crystal & space group & functional & remark & energy relative to the R-3m structure [meV/atom] \\
\hline
SiSn & P63mc & SevenNet-l3i5 (machine-learned potential) & - & -7.60 \\
wurtzite SiGe & - & AM05 & doubtful: it includes the strain energy of another functional's geometry & 15.60 \\
Mg3ZnO4 (magnesium zinc oxide) & Cmmm & SevenNet-l3i5+D3(BJ) (machine-learned potential) & - & -2.20 \\
Sb & Im-3m & PET-OMAD-S (machine-learned potential) & doubtful: it includes the strain energy of another functional's geometry & 157.9 \\